Calculated properties

## tetragonal Y2ScGe2 in No. 127
r²SCAN results
site moments (Y): 0.05 μB
site moments (Sc): 0.16 μB

## Th2Fe17H3 in R-3m
r²SCAN results
site moments (Th): -0.29 μB